HSE06 gives electrons in pyrochlore Nd2Pt2O7 a Seebeck coefficient (1e+18 cm⁻³ doping, 900 K) of -683 uV/K, a Seebeck coefficient (1e+19 cm⁻³ doping, 900 K) of -485 uV/K, a Seebeck coefficient (1e+20 cm⁻³ doping, 900 K) of -290 uV/K and a Seebeck coefficient (1e+21 cm⁻³ doping, 900 K) of -116 uV/K. r2SCAN + SOC gives holes in orthorhombic ZnAlF5 (Immm) (remark: The holes are so heavy that they may hop rather than move in bands, which the calculation assumes) a Seebeck coefficient (1e+18 cm⁻³ doping, 900 K) of 876 uV/K, a Seebeck coefficient (1e+19 cm⁻³ doping, 900 K) of 678 uV/K, a Seebeck coefficient (1e+20 cm⁻³ doping, 900 K) of 480 uV/K and a Seebeck coefficient (1e+21 cm⁻³ doping, 900 K) of 283 uV/K.